Computed values

r2SCAN gives Pd13Tl3 [Im-3m, No. 229] a density of 12.86 g/cm³, an energy above the convex hull of competing phases of 22 meV/atom, a cohesive energy of the solid of 3.89 eV/atom and a density of states at the Fermi level of 0.86 per eV per atom.